Q: What does optB88-vdW//r2SCAN+rVV10 give for the reaction C4H9S* + H2 → BuSH + H* at a full inhibitor layer of butanethiol (bound by BuSH + OH* → C4H9S* + H2O; 3.8 per nm²) on model Ru native oxide: disordered RuO₂ overlayer on Ru(0001), 3.8 OH per nm² (1.57 nm² supercell) (remark: r2SCAN+rVV10 missed its lab check on layers' densities and losses; its electronic state is in doubt; one patch of a glass that a learned potential made)?
A: The reaction energy (from the separated reactants to the separated products, with the surface annealed) is 1.49 eV.

Task: estimate the rev-vdW-DF2//r2SCAN+rVV10 result for the reaction [C4H9S]* + Al(iBu)3 → iBu* + [C4H9S]Al(iBu)2 (Al(iBu)3 = triisobutylaluminium) at a full inhibitor layer of butanethiol (bound by BuSH → C4H9S* + ½ H2; 5.7 per nm²), less one molecule per cell, on Ru(0001) (clean surface) (1.57 nm² supercell) (remark: not checked against measurements).
Answer: reaction energy (from the separated reactants to the adsorbed products) 1.00 eV

Task: estimate the r2SCAN+rVV10 result for the reaction Ru(C5H5)Et(CO)* + H2 → RuHEt(CO)* + CpH on AlN(0001), with NH2 on three in four of the top Al atoms and NH3 on the rest, carrying the product of RuCpEt(CO)2 → Ru(C5H5)Et(CO)* + CO (1.00 nm² supercell) (remark: not checked against measurements; other bonds change too; the polar slab has an unscreened field; the precursor's own reaction is doubtful).
Answer: reaction energy (from the separated reactants to the adsorbed products) 0.33 eV and desorption energy of the gaseous product 0.88 eV

Q: What does r2SCAN+rVV10 give for the reaction Ge2H6 → Ge2H5* + H* (with the H going to the surface's O) on a-HfO₂ with a surface OH coverage of 6.7 per nm² (1.19 nm² supercell) (remark: not checked against measurements; one patch of a glass that a learned potential made; other bonds change too)?
A: The reaction energy (from the separated reactants to the adsorbed products, with the surface annealed) is -0.27 eV.

Q: What does rev-vdW-DF2//r2SCAN+rVV10 give for the reaction MoCl5 → MoCl4* + Cl* at a full inhibitor layer of trimethoxy(propyl)silane (bound by Si(nPr)(OMe)3 → SiC6H15O3* + ½ H2; 1.4 per nm²), less one molecule per cell, on bare Co(0001) (1.47 nm² cell) (remark: not checked against measurements; its electronic state is in doubt; other bonds change too)?
A: The reaction energy (from the separated reactants to the adsorbed products) is -4.82 eV.

Q: What does rev-vdW-DF2//r2SCAN+rVV10 give for the reaction MoCl5 → MoCl4* + Cl* at a full inhibitor layer of ethanethiol (bound by EtSH → C2H5S* + ½ H2; 5.0 per nm²), less one molecule per cell, on pristine TiN(100) (1.78 nm² supercell) (remark: not checked against measurements)?
A: The reaction energy (from the separated reactants to the adsorbed products) is -2.72 eV.

Q: What does optB88-vdW//r2SCAN+rVV10 give for the reaction Ru(EtCp)2 → C14H17Ru* + H* (by C-H scission; Ru(EtCp)2 = bis(ethylcyclopentadienyl)ruthenium) at a full inhibitor layer of butanethiol (bound by BuSH → C4H9S* + ½ H2; 5.9 per nm²), less one molecule per cell, on Cu(100) (clean surface) (1.01 nm² supercell) (remark: not checked against measurements; a surface atom is drawn up, over an unknown barrier; the reference layer relaxed to a lower form)?
A: The reaction energy (from the separated reactants to the adsorbed products) is 0.61 eV.

Q: What does HSE06-D3(BJ)//r2SCAN+rVV10 give for the reaction Si-H* + RuCp2 → Si-Ru(C5H5)* + CpH (RuCp2 = bis(cyclopentadienyl)ruthenium) on H-passivated Si(110) with a single H bonded to every outermost Si atom (1.25 nm² supercell) (remark: not checked against measurements; the gaseous product is hardly bound there)?
A: The reaction energy (from the separated reactants to the adsorbed products) is 1.63 eV.

Q: What does optB88-vdW//r2SCAN+rVV10 give for the reaction C8H11O2Si* + H2O → C8H12O3Si + H* at a full inhibitor layer of trimethoxy(phenyl)silane (bound by SiPh(OMe)3 + H* → SiC8H11O2* + CH4O; 2.1 per nm²) on a-SiO₂ with a surface OH coverage of 4.1 per nm² (1.45 nm² supercell) (remark: r2SCAN+rVV10 missed its lab check on layers' densities and losses; one patch of a glass that a learned potential made; the slab has a lower form)?
A: The reaction energy (from the separated reactants to the adsorbed products) is -0.12 eV, the reaction energy (from the separated reactants to the separated products) is 1.12 eV and the desorption energy of the gaseous product is 1.24 eV.

Task: estimate the optB88-vdW//r2SCAN+rVV10 result for the reaction [C4H9S]* + MoO2Cl2 → Cl* + [C4H9S]MoO2Cl* at a full inhibitor layer of butanethiol (bound by BuSH + OH* → C4H9S* + H2O; 3.0 per nm²) on hydroxylated monoclinic ZrO2(-111), with 4.5 bridging OH per nm² (1.33 nm² cell) (remark: not checked against measurements).
Answer: reaction energy (from the separated reactants to the separated products) 0.24 eV

Q: What does ωB97M-V//r2SCAN+rVV10 give for the reaction MoO2(acac)* + H2 → MoHO2* + Hacac on amorphous MoO3 with 4.1 OH per nm² (a model of molybdenum's native oxide), carrying the product of O-H* + MoO2(acac)2 → O-MoO2(acac)* + Hacac (1.46 nm² supercell) (remark: not checked against measurements; one patch of a glass that a learned potential made; the precursor's own reaction is doubtful)?
A: The reaction energy (from the separated reactants to the separated products) is 1.99 eV.

Q: What does rev-vdW-DF2//r2SCAN+rVV10 give for the reaction MoO2Cl2 → MoOCl2* + O* at a full inhibitor layer of (dimethylamino)dimethyl(octyl)silane (bound by SiMe2(nOct)(NMe2) → SiC12H28N* + ½ H2; 2.6 per nm²) on Mo(110) (clean surface) (1.54 nm² supercell) (remark: not checked against measurements; other bonds change too)?
A: The reaction energy (from the separated reactants to the adsorbed products) is -3.43 eV.

Q: What does r2SCAN+rVV10 give for the reaction TaCl5 → TaCl4* + Cl* at a full inhibitor layer of butanethiol (bound by BuSH → C4H9S* + ½ H2; 6.1 per nm²), less one molecule per cell, on bare W(110) (1.48 nm² cell) (remark: not checked against measurements; the inhibitors move aside, over an unknown barrier; the reference layer relaxed to a lower form)?
A: The reaction energy (from the separated reactants to the adsorbed products) is -1.21 eV.

Task: estimate the r2SCAN+rVV10 result for the reaction O-H* + Ru(EtCp)2 → O-Ru(EtCp)* + EtCpH (Ru(EtCp)2 = bis(ethylcyclopentadienyl)ruthenium) at a full inhibitor layer of aniline (bound by aniline + OH* → C6H6N* + H2O; 4.3 per nm²) on a-InGaZnO₄ with a surface OH coverage of 6.9 per nm² (1.16 nm² supercell) (remark: not checked against measurements; one patch of a glass that a learned potential made; the slab has a lower form).
Answer: reaction energy (from the separated reactants to the adsorbed products) 2.98 eV and reaction energy (from the separated reactants to the separated products) 2.75 eV

Q: What does rev-vdW-DF2//r2SCAN+rVV10 give for the reaction Ru(PhEt)* + H2 → RuH(PhEt·H)* on amorphous Si3N4 with 4.3 NH2 and 4.3 NH per nm², carrying the product of Ru(PhEt)(Et-chd) → Ru(PhEt)* + Et-chd (1.16 nm² supercell) (remark: not checked against measurements; its edge-sharing tetrahedra may be unusually reactive; one patch of a glass that a learned potential made; the path runs on past a lower product; the precursor's own reaction is doubtful; the reference surface relaxed to a lower form; the slab has a lower form; the surface rearranged as it relaxed)?
A: The reaction energy (from the separated reactants to the adsorbed products) is -0.95 eV.

Task: estimate the rev-vdW-DF2//r2SCAN+rVV10 result for the reaction SiMe2(NMe2)2 → C6H17N2Si* + H* (by C-H scission, with the H going to the surface's N; SiMe2(NMe2)2 = bis(dimethylamino)dimethylsilane) on bare cubic TaN(100), distorted (1.54 nm² supercell) (remark: not checked against measurements; a structure isn't fully relaxed; its electronic state is in doubt; the ideal slab's distortion is peculiar to this cell).
Answer: reaction energy (from the separated reactants to the adsorbed products) -1.68 eV

Task: estimate the optB88-vdW//r2SCAN+rVV10 result for the reaction O-H* + MoCl5 → O-MoCl4* + HCl on hydroxyl-covered wurtzite ZnO(0001) (bridging OH coverage 5.6 nm⁻²) (1.08 nm² supercell) (remark: not checked against measurements; the polar slab has an unscreened field).
Answer: reaction energy (from the separated reactants to the adsorbed products) -3.02 eV, reaction energy (from the separated reactants to the separated products) -2.68 eV and desorption energy of the gaseous product 0.34 eV

Task: estimate the r2SCAN+rVV10 result for the reaction Si-H* + MoF6 → Si-MoF5* + HF on SiC (4H polytype, (0001) surface, one H bound to each top Si) (0.98 nm² supercell) (remark: not checked against measurements; on the hexagonally stacked one of this polytype's two terraces).
Answer: reaction energy (from the separated reactants to the adsorbed products) 1.46 eV, reaction energy (from the separated reactants to the separated products) 1.69 eV and desorption energy of the gaseous product 0.23 eV

Q: What does HSE06-D3(BJ)//r2SCAN+rVV10 give for the reaction O-H* + Ru(cymene)(chd) → O-Ru(cymene)(chd·H)* (Ru(cymene)(chd) = (1,3-cyclohexadiene)(p-cymene)ruthenium) on a-Ta₂O₅ with a surface OH coverage of 4.7 per nm² (1.27 nm² supercell) (remark: not checked against measurements; one patch of a glass that a learned potential made; other bonds change too; the slab has a lower form)?
A: The reaction energy (from the separated reactants to the adsorbed products) is -1.24 eV.

Q: What does optB88-vdW//r2SCAN+rVV10 give for the reaction O-H* + InMe3 → O-InMe2* + CH4 (InMe3 = trimethylindium) at a full inhibitor layer of (dimethylamino)trimethylsilane (bound by SiMe3(NMe2) + H* → SiC3H9* + C2H7N; 2.7 per nm²) on amorphous Al2O3 with 7.2 OH per nm² (1.11 nm² cell) (remark: not checked against measurements; one patch of a glass that a learned potential made; the slab has a lower form)?
A: The reaction energy (from the separated reactants to the adsorbed products) is -2.10 eV.

Q: What does r2SCAN+rVV10 give for the reaction RuO4 → RuO3* + O* on Rh(111) (clean surface) (0.99 nm² supercell) (remark: not checked against measurements; r2SCAN+rVV10's magnetism here may be an artefact)?
A: The reaction energy (from the separated reactants to the adsorbed products, with the surface annealed) is -4.35 eV.

Q: What does optB88-vdW//r2SCAN+rVV10 give for the reaction Ru(dmpd)* + H2 → RuH(dmpd)* + H* (with that H on an atom that held the fragment) on amorphous WO3 with 4.1 OH per nm² (a model of tungsten's native oxide), carrying the product of O-H* + Ru(dmpd)2 → O-Ru(dmpd)* + Hdmpd (1.46 nm² supercell) (remark: not checked against measurements; one patch of a glass that a learned potential made; the path was followed in a higher electronic state; the precursor's own reaction is doubtful)?
A: The reaction energy (from the separated reactants to the adsorbed products, with the surface annealed) is 0.57 eV.